First-principles data

With the study of adsorption in HSE06+D4 (starting from r2SCAN+rVV10's structures), we obtain for the (101) facet of magnesium gold indium telluride Mg2AuInTe4 (space group I-42m) a S* adsorption energy ΔE_ads (hybrid DFT, HSE06+D4) of -0.06 eV.